DFT results

r2SCAN gives tetragonal Zr2RuPtBi2 (I-42d, No. 122) (at 600 K) a median free path ℓ of the phonons that carry heat of 38 nm, a median group velocity of heat-carrying phonons of 2.1 km s⁻¹ and a median lifetime of heat-carrying phonons of 16 ps.

r2SCAN predicts that Al4SiO8 (C2/m) (at 600 K) has a median free path ℓ of the phonons that carry heat of 16 nm, a median group velocity of heat-carrying phonons of 5.1 km s⁻¹ and a median lifetime of heat-carrying phonons of 3.0 ps.

r2SCAN+rVV10 predicts that rhombohedral YInSe3 (R3m, No. 160) (at 600 K) has a median free path ℓ of the phonons that carry heat of 22 nm, a median group velocity of heat-carrying phonons of 1.7 km s⁻¹ and a median lifetime of heat-carrying phonons of 11 ps.

r2SCAN predicts that arsenopyrite-type FeAsSe (at 600 K) has a median free path ℓ of the phonons that carry heat of 31 nm, a median group velocity of heat-carrying phonons of 3.3 km s⁻¹ and a median lifetime of heat-carrying phonons of 9.1 ps.

r2SCAN+rVV10 predicts that cubic K3BiTe3 (P213, No. 198) (at 300 K) has a median free path ℓ of the phonons that carry heat of 16 nm, a median group velocity of heat-carrying phonons of 1.1 km s⁻¹ and a median lifetime of heat-carrying phonons of 12 ps.

r2SCAN predicts that cubic Sr2FeH6 (Fm-3m, No. 225) (at 300 K) has a median free path ℓ of the phonons that carry heat of 73 nm, a median group velocity of heat-carrying phonons of 3.0 km s⁻¹ and a median lifetime of heat-carrying phonons of 23 ps.

r2SCAN+U+rVV10 predicts that tetragonal Sr2FeO3Br (P4/nmm, No. 129) (at 600 K) has a median free path ℓ of the phonons that carry heat of 9.9 nm, a median group velocity of heat-carrying phonons of 2.6 km s⁻¹ and a median lifetime of heat-carrying phonons of 3.6 ps.

r2SCAN+rVV10 gives tetragonal BaGa2Te4 (P4/nbm, No. 125) (at 300 K) a median free path ℓ of the phonons that carry heat of 37 nm, a median group velocity of heat-carrying phonons of 1.5 km s⁻¹ and a median lifetime of heat-carrying phonons of 23 ps.

r2SCAN gives tetragonal SnGeMoO6 (P42nm, No. 102) (at 600 K) a median free path ℓ of the phonons that carry heat of 12 nm, a median group velocity of heat-carrying phonons of 3.6 km s⁻¹ and a median lifetime of heat-carrying phonons of 2.9 ps.

r2SCAN+U gives Zn2Cr3O8 (P63mc) (at 600 K) a median free path ℓ of the phonons that carry heat of 19 nm, a median group velocity of heat-carrying phonons of 3.7 km s⁻¹ and a median lifetime of heat-carrying phonons of 4.3 ps.

r2SCAN predicts that Sr3In2Ge3O12 (Ia-3d) (at 600 K) has a median free path ℓ of the phonons that carry heat of 34 nm, a median group velocity of heat-carrying phonons of 3.0 km s⁻¹ and a median lifetime of heat-carrying phonons of 9.4 ps.

r2SCAN+U predicts that InGa2MoO6 (C2/c) (at 600 K) has a median free path ℓ of the phonons that carry heat of 71 nm, a median group velocity of heat-carrying phonons of 3.1 km s⁻¹ and a median lifetime of heat-carrying phonons of 18 ps.

r2SCAN gives tetragonal La2ReO5 (I4/m, No. 87) (at 600 K) a median free path ℓ of the phonons that carry heat of 30 nm, a median group velocity of heat-carrying phonons of 2.7 km s⁻¹ and a median lifetime of heat-carrying phonons of 10 ps.

r2SCAN+rVV10 predicts that monoclinic PdGeO4 (C2/m, No. 12) (at 300 K) has a median free path ℓ of the phonons that carry heat of 100 nm, a median group velocity of heat-carrying phonons of 4.7 km s⁻¹ and a median lifetime of heat-carrying phonons of 20 ps.

r2SCAN predicts that trigonal LaRhTeO6 (P-31c, No. 163) (at 300 K) has a median free path ℓ of the phonons that carry heat of 27 nm, a median group velocity of heat-carrying phonons of 2.5 km s⁻¹ and a median lifetime of heat-carrying phonons of 11 ps.

r2SCAN predicts that monoclinic Sr3Zn2P4 (C2/m, No. 12) (at 600 K) has a median free path ℓ of the phonons that carry heat of 15 nm, a median group velocity of heat-carrying phonons of 2.6 km s⁻¹ and a median lifetime of heat-carrying phonons of 4.8 ps.

r2SCAN+rVV10 predicts that orthorhombic BaSrZnS3 (Pnma, No. 62) (at 300 K) has a median free path ℓ of the phonons that carry heat of 28 nm, a median group velocity of heat-carrying phonons of 2.4 km s⁻¹ and a median lifetime of heat-carrying phonons of 12 ps.

r2SCAN gives rhombohedral Zr2FeNiSb2 (R3m, No. 160) (at 600 K) a median free path ℓ of the phonons that carry heat of 21 nm, a median group velocity of heat-carrying phonons of 2.9 km s⁻¹ and a median lifetime of heat-carrying phonons of 6.4 ps.

r2SCAN+rVV10 gives Sn2SeS (Pmn21) (at 300 K) a median free path ℓ of the phonons that carry heat of 14 nm, a median group velocity of heat-carrying phonons of 1.5 km s⁻¹ and a median lifetime of heat-carrying phonons of 8.6 ps.

r2SCAN gives trigonal Ba5Nb4O15 (P-3m1, No. 164) (at 600 K) a median free path ℓ of the phonons that carry heat of 9.2 nm, a median group velocity of heat-carrying phonons of 2.6 km s⁻¹ and a median lifetime of heat-carrying phonons of 3.0 ps.

r2SCAN gives hexagonal Dy3NiGaSe7 (P63, No. 173) (at 600 K) a median free path ℓ of the phonons that carry heat of 11 nm, a median group velocity of heat-carrying phonons of 1.9 km s⁻¹ and a median lifetime of heat-carrying phonons of 5.5 ps.

r2SCAN gives Lu3ScO6 (R-3) (at 600 K) a median free path ℓ of the phonons that carry heat of 59 nm, a median group velocity of heat-carrying phonons of 2.9 km s⁻¹ and a median lifetime of heat-carrying phonons of 19 ps.

r2SCAN predicts that Gd3NbO7 (P-1) (at 300 K) has a median free path ℓ of the phonons that carry heat of 24 nm, a median group velocity of heat-carrying phonons of 2.8 km s⁻¹ and a median lifetime of heat-carrying phonons of 7.4 ps.

r2SCAN gives orthorhombic AgScSnS4 (Imma, No. 74) (at 300 K) a median free path ℓ of the phonons that carry heat of 53 nm, a median group velocity of heat-carrying phonons of 2.1 km s⁻¹ and a median lifetime of heat-carrying phonons of 18 ps.